Calculated properties

| formula | space group | system | method | result |
|---|---|---|---|---|
| tetragonal Pu2SeS | P4/mmm | - | MACE-MPA-0 (machine-learned potential) | G_H 43.88 GPa; VRH-averaged elastic modulus E 108.7 GPa; alloy formation enthalpy from the Fm-3m parent compounds PuSe and PuS 27.12 meV/atom; Poisson's ratio (Hill) 0.239; longitudinal wave speed c_L in a polycrystal 3.489 km s⁻¹; S-wave velocity of the polycrystalline material 2.043 km s⁻¹ |
| half-Heusler VRuSb | - | (110) slab, 6.3 Å film | HSE | electron affinity (EA) 4.22 eV |